First-principles data

| compound | symmetry | theory | result |
|---|---|---|---|
| Ba₄MgU₃O₁₂ | #12 | HSE | largest sphere-integrated U moment magnitude 1.59 μ_B |
| Y₃ScC₂S₂ | #156 | r2SCAN shifted to the HSE06 gap | refractive index in the long-wavelength limit 3.31; electronic dielectric constant 11.0; index of refraction at 589 nm 3.32; Δn (long-wavelength limit) 0.358; 589 nm birefringence 0.349; photon energy hν at the 1 per micron onset of direct absorption 1.03 eV |
| OsCl₂F₂ | #65 | HSE | calculated bandgap energy 2.65 eV |
| BaSrCuAl | R3m | r2SCAN+rVV10 | net spin moment 0.12 Bohr magnetons per atom |